Calculated properties

Within transition-state theory on r2SCAN+rVV10 (no better than guessing on published processes), the initial uptake of tetrakis(dimethylamido)hafnium with no inhibitor on bare Ir(111) versus amorphous HfO2 with 6.7 OH per nm² (precursor at 10 Pa) (remark: this method missed its lab check on sticking probabilities; first steps on ideal surfaces, not a film's selectivity; one patch of a glass that a learned potential made; this approach missed its lab check on selectivity; uptake on Ir(111) may be too high) is found to have a log10[uptake rate on Ir(111) / uptake rate on HfO₂] at 150 °C of 0.0, a log10[uptake rate on Ir(111) / uptake rate on HfO₂] at 250 °C of 0.0 and a log10[uptake rate on Ir(111) / uptake rate on HfO₂] at 350 °C of 0.0.